DFT results

[r2SCAN meta-GGA] NiCuSi (space group P63/mmc): magnetic moment per atom = 0.00 μB per atom
[r2SCAN meta-GGA] InNb2CTe2 (space group P-3m1): theoretical density = 7.35 g/cm^3, energy above the convex hull of competing phases = 123 meV atom⁻¹, cohesive energy of the solid = 5.03 eV per atom, electronic density of states at the Fermi level N(E_F) = 0.33 per eV per atom
[HSE06 hybrid DFT] MnCrF6 (space group I4/mmm): calculated smallest direct band-gap energy E_g,dir = 3.19 eV
[r²SCAN+rVV10] Gd3MgAu4 (space group Im-3m): B_0 = 92 GPa
[r²SCAN+rVV10] RbCuO2 (space group Cmcm): theoretical density = 3.98 g/cm^3, energy above the convex hull of competing phases = -61 meV atom⁻¹, cohesive energy of the solid = 3.82 eV per atom
[HSE06 hybrid DFT] Ba3BiCl3 (space group Pm-3m): calculated smallest direct band-gap energy E_g,dir = 1.55 eV
[r²SCANh] Li4CoSnO6 (space group C2): E_g (r2SCANh) = 2.41 eV, offset of the lowest direct bandgap above the fundamental bandgap with the r2SCANh hybrid functional = 0.12 eV
[r²SCAN+rVV10] tetragonal KHF2: heat of formation = -2.46 eV per atom [experimental value: formation enthalpy = -928.4 kJ/mol (298 K)]